DFT results

RaTa$_{2}$O$_{6}$ [P$\bar{3}$1m, #162] by DFT (r2SCAN) => enthalpy of formation -3.24 eV atom⁻¹
CaPdH [P213] by DFT (r2SCAN) => volumetric mass density 5.37 g/cm³, energy relative to competing phases 262 meV/atom, cohesive energy 3.27 eV atom⁻¹, total DOS at the Fermi energy 0.13 per eV per atom
Hf$_{2}$S [P6$_{3}$/mmc, #194] by r2SCAN+rVV10 => atomic volume 19.2 Å³ per atom
AcGeTe$_{4}$ [Pmn2$_{1}$, #31] by r2SCAN+D4, from the Fermi surface => average plasma frequency 4.70 eV
BrF$_{3}$ [Cmc2$_{1}$, #36] by r2SCAN+rVV10 => net magnetic moment μ 0.00 μB/atom
Tl$_{3}$(BH$_{4}$)Cl$_{2}$ [P3m1, #156] by vdW-DF-cx => net magnetic moment μ 0.00 μB/atom
KY2CuS4 [Cmcm], temperature: 300, bands: hse06, carriers: holes, doping: 19 by AMSET (r2SCAN's bands fitted to HSE06's, with spin-orbit coupling) => AMSET hole drift mobility at T = 300 K 17 cm2/V·s, AMSET hole mobility along the second-best axis at 300 K 10 cm2/V·s, fraction of hole scattering due to polar phonons in the pure crystal at 300 K 99 %, polar optical phonon scattering rate of holes in the pure crystal at 300 K 122.1 per ps, hole drift mobility μ computed using AMSET at a carrier density of 10¹⁹ cm⁻³ and 300 K 23 cm2/V·s, hole conductivity σ$_{p}$ from AMSET (10¹⁹ holes/cm³, 300 K) 36 S/cm
CaMgSi [Pnma] by DFT (r2SCAN) => calculated Kane energy parameter of the lowest vertical band-to-band transition 0.00 eV, calculated energy of the absorption threshold above the fundamental gap 0.84 eV
Lu$_{2}$NiIr [Fm$\bar{3}$m, #225] by DFT-PBEsol => atomic volume 17.8 Å³ per atom
Rb$_{2}$W$_{2}$O$_{7}$ [P2$_{1}$/c, #14] by DFT (r2SCAN) => enthalpy of formation -2.39 eV atom⁻¹
Zr$_{4}$P$_{3}$Te [P6$_{3}$/mmc, #194] by DFT (r2SCAN) => net magnetic moment μ 0.00 μB/atom
LiHCl$_{2}$ [Fdd2, #43] by time-dependent LDA => main EELS peak energy (TDDFT) 19.6 eV